Calculated properties

[DFT (r2SCAN)] PtCaAs (space group No. 187), (11-20) slab, 6.3 Å thick layer: work function φ = 4.11 eV
[DFT (r2SCAN)] Cu3Au5 (space group No. 65), neutral point defect Vac_Au (site 2 of 3), 32-atom supercell: average outward relaxation of the first-neighbor shell around the defect = -0.051 Å, max. displacement of host atoms = 0.139 Å
[HSE06+D3] β-copper iodide (space group No. 164), freestanding sheet, 1L: electron effective mass = 0.32 m₀
[DFT (PBEsol)] Al4CuNiCo2 (space group No. 99), point defect Rh_Co (site 2 of 2), 1-in-8 replacement: a-axis lattice constant = 2.866 Å, unit-cell parameter c = 11.58 Å, average of the 8 shortest interatomic distances from the doping site = 2.512 Å, lattice volume change on a per-atom basis = 1.114 %
[hybrid DFT (HSE06)] CdI2-type zirconium ditelluride, point defect Ir_Zr, 1-in-9 replacement: density of electronic states g(E) within roughly 0.4 eV on either side of the Fermi level = 0.177 states/eV per atom
[SCAN+rVV10] SnPb2SeTe2 (space group No. 1), neutral point defect Sn_Te (site 1 of 4), 24-atom supercell, referenced to the pure elements (remark: doubtful: it includes the strain energy of another functional's geometry): ΔEf = 1.40 eV
[HISS] monoclinic gadolinium niobate, (010) slab, 5.5 Å thick layer: maximum local spin moment = 6.906 Bohr magnetons
[SG4] GaAg8 (space group No. 139), (100) slab, 8.5 Å thick layer: density of electronic states g(E) within roughly 0.2 eV on either side of the Fermi level = 0.342 states/eV per atom
[DFT (PBEsol)] VNbB (space group No. 139), (100) slab, 6.6 Å thick layer: work function φ = 3.94 eV
[DFT (PBEsol)] In3Te (space group No. 62): average volume per atom = 27.8 A^3/atom
[TM] InCaSrN (space group No. 63), point defect Pb_Ca, 1-in-8 replacement (remark: doubtful: it includes the strain energy of another functional's geometry): substitution energy = 1.31 eV
[hybrid DFT (HSE06)] ordered Sn0.25Si0.25Ge0.5 (space group No. 26), point defect In_Sn (site 2 of 2), 1-in-8 replacement: theoretical ε(lowest unoccupied) − ε(highest occupied) = 0.000 eV